formula  method  remark  surface reaction energy ΔE, each adsorbate in its own cell [eV]
dissociation of Al(CH₃CH(CH₂)CH₃)3F* into Al(CH₃CH(CH₂)CH₃)2F* and CH₃CH(CH₂)CH₃* on Al-terminated Al₃Ti(110)  optB88-vdW//rev-vdW-DF2  this method puts whole depositions too far uphill  -0.02
CH₂CHCHC* → CHCHCHC* + H* on the Si-terminated C54-TiSi₂(111) surface  optB88-vdW//rev-vdW-DF2  not checked against measurements; the surface itself rearranges  0.16
step in which adsorbed C₂H₅ and adsorbed O react to give adsorbed CH₃CH and adsorbed OH on Mo(110)  RPBE//rev-vdW-DF2  not checked against measurements  0.82
dissociation of adsorbed CH₂C into adsorbed CHC and H on the Al/Sc-terminated Al₃Sc(111) surface  RPBE//rev-vdW-DF2  not checked against measurements  0.46